Computed values

ωB97M-V/C-PCM//B3LYP-D4 run on aqueous-phase rupture of the Si–O linkage in Si(OSiH3)3-OH, a cluster mimicking SiO2, by a pair of HF molecules, 3 additional explicit water molecules, 1 M preassociated etchant, associative pathway (remark: this method missed its lab check; the change with temperature is unreliable) finished: log10 of the pseudo-first-order Eyring rate constant per bond in s⁻¹ at 80 °C and 1 mol/L preassociated etchant = -0.3